First-principles data

| Formula | Space group | System | Theory | Result |
|---|---|---|---|---|
| Bi3GaS3Te2Se | Pm | - | rev-vdW-DF2 | volume 28.6 Å³ per atom |
| YPt2Ga | - | (10-10)-oriented film, thickness ≈ 11 Å, indices referred to the ordered cell | GGA-PBEsol | lattice constant a 4.331 Å; lattice constant b 8.991 Å; mean distance to the nearest neighbour 2.629 Å; height between the outermost atoms 9.678 Å |
| Hf4Ni2AsP | P-1 | - | r²SCAN | density of states within about 0.4 eV of the Fermi level 0.577 states/eV per atom; energy of mixing from Hf2NiP and Hf2NiAs in the P21/m structure 3.133 meV/atom |
| HfZr3TiN5 | I4mm | S dopant on a N site (next to 4 Hf and 2 Zr), 1 of 25 replaced | HSE | substitution energy 2.75 eV |
| Ru6CoAg | P4/mmm | Zn substituting for Ag, 1 in 4 | GGA-PBEsol | substitution energy -1.20 eV |
| LiBa2AgP2 | P-6m2 | Cd dopant on a Li site, 1 of 4 replaced | HSE | calculated widest gap near the Fermi level 0.667 eV; calculated gap between filled and empty levels 0.000 eV |
| TiTaNbC3 | P3m1 | neutral vacant Ta site (site 1 of 2), calculated in a cell of 48 atoms | HSE | density of states within about 0.4 eV of the Fermi level 0.205 states/eV per atom |
| Sr3GeO | Imma | As dopant on a Ge site, 1 of 8 replaced | r2SCAN+D3(BJ) | substitution energy -0.79 eV |